First-principles data

## InGaZnO4 (amorphous, low density, 5.53 g/cm³), Ga atom (bonded to 4 O; 3.23 Å from the defect) at interstitial H (charge -1; as H on metal; nearest metals In at 1.9 Å, In at 2.0 Å, Zn at 2.2 Å, Ga at 3.2 Å and Zn at 3.3 Å)
HSE06 on r²SCAN geometries results
remark: such values missed their lab check; a learned potential made the glass; usually not the lowest form at this charge
quadrupole coupling C_Q of ⁷¹Ga: -10.8 MHz